F<sub>6</sub>LiRbZn in No. 149; HSE03; calculated band gap 0.00 eV
As<sub>4</sub>Cd<sub>2</sub>SiSn in No. 121, +3.6% axial strain in the [100] direction; HSE12s; energy relative to the unstrained cell 5.609 meV/atom; uniaxial stress, positive in tension 1.995 GPa